Calculated properties

DFT-r2SCAN run on cubic perovskite SrZrO3, Ta_Zr center, 1 of 8 replaced (remark: doubtful: it includes the strain energy of another functional's geometry) finished: substitutional energy = 2.38 eV
DFT-r2SCAN run on TaW2MoN4 [Amm2], C substituting for N (next to 2 Ta and 4 W), 12.5% C finished: unit-cell parameter a = 2.864 Å, b lattice parameter = 5.782 Å, cell length c = 10.04 Å, average bond length at the dopant site (6 nearest neighbors) = 2.200 Å, per-atom volume change ΔV/V0 = 0.207 %